Simulation summary

Crystal	Method	d(ad–Ru), shortest, most stable site [Å]	Height above the topmost atom of the clean surface at the most stable adsorption site [Å]	Bader charge at the lowest-energy site [e]	Magnitude of the Hirshfeld atomic spin population N↑ − N↓ of the adatom at the minimum-energy site [μB]	hcp-site energy referenced to the fcc site [eV]
a single Mo adatom on Ru(0001) under 1.5% of biaxial tension	r2SCAN+rVV10	2.34	1.67	0.51	0.00	-0.516